Simulation summary

We ran r2SCAN+rVV10 with HSE06 band edges on Pa-3 PdSb2(100) on Pnnm FeSe2(010) (remark: this method failed a lab check: a barrier's change between two metals on one substrate) and found that its n-type Schottky barrier is 0.99 eV and its p-type Schottky barrier is 0.56 eV.
We ran r2SCAN+rVV10 with HSE06 band edges on NbSe3(001)/GeAsSe(001) (remark: this method failed a lab check: a barrier's change between two metals on one substrate) and found that its n-type Schottky barrier is 1.41 eV and its p-type Schottky barrier is 0.80 eV.
When R-3m PdCoO2(01-15) on I23 Bi12SiO20(100) is calculated with r2SCAN+rVV10 with HSE06 band edges (remark: this method failed a lab check: a barrier's change between two metals on one substrate), the n-type Schottky barrier is 1.02 eV.
When the HfN(100)/1L-BiOI junction is calculated with r2SCAN+rVV10 with HSE06 band edges (remark: this method failed a lab check: a barrier's change between two contacts, against spectra), the n-type Schottky barrier is -0.93 eV.
When HfW2(110)/Bi4Si3O12(110) is calculated with r2SCAN+rVV10 with HSE06 band edges (remark: this method failed a lab check: a barrier's change between two metals on one substrate), the n-type Schottky barrier is 1.76 eV.
We ran r2SCAN with HSE06 band edges on PtSn4/InGaAs2(001) (remark: this method failed its lab check) and found that its n-type Schottky barrier is 0.07 eV and its p-type Schottky barrier is 0.45 eV.
We ran r2SCAN+rVV10 with HSE06 band edges on monolayer BiOI on Al(110) (remark: this method failed a lab check: a barrier's change between two contacts, against spectra) and found that its n-type Schottky barrier is -0.661 eV.
We ran r2SCAN+rVV10 with HSE06 band edges on PtSe2(0001)/PbS(111) (remark: this method failed a lab check: a barrier's change between two metals on one substrate) and found that its n-type Schottky barrier is 0.32 eV and its p-type Schottky barrier is -0.02 eV.
We ran r2SCAN+rVV10 with HSE06 band edges on R-3m As(0001) on I-42d SiO2(101) (remark: this method failed a lab check: a barrier's change between two metals on one substrate) and found that its n-type Schottky barrier is 2.26 eV and its p-type Schottky barrier is 5.57 eV.
When NbIr/4H-SiC(000-1) is calculated with r2SCAN with HSE06 band edges (remark: this method failed its lab check), the n-type Schottky barrier is 1.11 eV and the p-type Schottky barrier is 2.03 eV.
We ran r2SCAN+rVV10 with HSE06 band edges on Cu2GeTe3(010)/Pb2ZrTiO6(100) [perovskite (110)] (remark: this method failed a lab check: a barrier's change between two metals on one substrate) and found that its n-type Schottky barrier is 1.52 eV and its p-type Schottky barrier is 1.59 eV.
We ran r2SCAN+rVV10 with HSE06 band edges on the Zn(10-10)/1L-BiOI junction (remark: this method failed a lab check: a barrier's change between two contacts, against spectra) and found that its n-type Schottky barrier is -0.405 eV.
When ZrNi2Ga/InAlAs2(110) is calculated with r2SCAN with HSE06 band edges (remark: this method failed its lab check), the n-type Schottky barrier is 0.46 eV and the p-type Schottky barrier is 0.90 eV.
When V2C on InGaP2(001) is calculated with r2SCAN with HSE06 band edges (remark: this method failed its lab check), the n-type Schottky barrier is 0.86 eV and the p-type Schottky barrier is 0.87 eV.
We ran r2SCAN+rVV10 with HSE06 band edges on PtSe2(0001)/4H SiC(0001)A (remark: this method failed a lab check: a barrier's change between two metals on one substrate) and found that its n-type Schottky barrier is 1.76 eV and its p-type Schottky barrier is 1.38 eV.
We ran r2SCAN with HSE06 band edges on ScAs/Cd2SeTe(110) (remark: this method failed a lab check: a barrier's change between two contacts on one III–V crystal; this method failed a lab check: a barrier's change between two nitrides or other such compounds on Si or Ge) and found that its n-type Schottky barrier is -0.18 eV.
We ran r2SCAN+rVV10 with HSE06 band edges on the In(101)/1L-BiOCl junction (remark: this method failed a lab check: a barrier's change between two contacts, against spectra) and found that its n-type Schottky barrier is -0.427 eV.
When P63/mmc Co(0001) on F-43m BP(111)B is calculated with r2SCAN+rVV10 with HSE06 band edges (remark: this method failed a lab check: a barrier's change between two metals on one substrate), the n-type Schottky barrier is 0.82 eV and the p-type Schottky barrier is 1.13 eV.
When Ru/AlGaAs2(110) is calculated with r2SCAN with HSE06 band edges (remark: this method failed a lab check: a barrier's change between two contacts on one III–V crystal; this method failed a lab check: a barrier's change between two nitrides or other such compounds on Si or Ge), the n-type Schottky barrier is 0.58 eV and the p-type Schottky barrier is 1.16 eV.
We ran r2SCAN with HSE06 band edges on Mo3Si on AlGaN2(10-10) (remark: this method failed its lab check) and found that its n-type Schottky barrier is 1.91 eV and its p-type Schottky barrier is 2.27 eV.
We ran r2SCAN with hybrid band edges on a film of a-Ti0.7Zr0.3O2 on GaN (remark: a learned potential made the glass; this method failed a lab check: barrier for electrons) and found that its electron tunneling barrier is 0.875 eV.
When In(101) on AlPO4(10−12) (berlinite structure) is calculated with r2SCAN+rVV10 with HSE06 band edges, the n-type Schottky barrier is 2.72 eV.
We ran r2SCAN with HSE06 band edges on Er2Pt/Ga2AsP(001) (remark: this method failed its lab check; 4f levels left out) and found that its n-type Schottky barrier is 0.76 eV.
When the HfN(100)/1L-PbI2 junction is calculated with r2SCAN+rVV10 with HSE06 band edges (remark: the sheet didn't stay whole; this method failed a lab check: a barrier's change between two contacts, against spectra), the n-type Schottky barrier is 0.141 eV.
We ran r2SCAN with HSE06 band edges on Y3Au2/InAlAs2(001) (remark: this method failed its lab check) and found that its n-type Schottky barrier is 0.17 eV.
When R-3m Bi(01-12) on Fm-3m PbS(100) is calculated with r2SCAN+rVV10 with HSE06 band edges (remark: this method failed a lab check: a barrier's change between two metals on one substrate), the n-type Schottky barrier is -0.05 eV.
When C2/c Pd5B2(100) on Fm-3m PbF2(111) is calculated with r2SCAN+rVV10 with HSE06 band edges (remark: this method failed a lab check: a barrier's change between two metals on one substrate), the n-type Schottky barrier is 1.88 eV.
We ran r2SCAN+rVV10 with HSE06 band edges on Pd(111) on LiAlO2(100) (γ-LiAlO2 structure) and found that its n-type Schottky barrier is 3.61 eV.
When VRh3/InAlAs2(001) is calculated with r2SCAN with HSE06 band edges (remark: this method failed its lab check), the n-type Schottky barrier is 0.52 eV and the p-type Schottky barrier is 0.84 eV.
When a film of a-Ti0.9Lu0.1O1.95 on 1L-MoSe2 is calculated with r2SCAN with hybrid band edges (remark: a learned potential made the glass; this method failed its lab check), the electron tunneling barrier is 0.239 eV.
We ran r2SCAN+rVV10 with HSE06 band edges on the Cu(100)/1L-Bi2Te3 junction (remark: this method failed a lab check: a barrier's change between two contacts, against spectra) and found that its n-type Schottky barrier is -0.934 eV and its p-type Schottky barrier is 1.372 eV.
When RhSi(100)/Bi12GeO20(100) is calculated with r2SCAN+rVV10 with HSE06 band edges (remark: this method failed a lab check: a barrier's change between two metals on one substrate), the n-type Schottky barrier is 0.96 eV.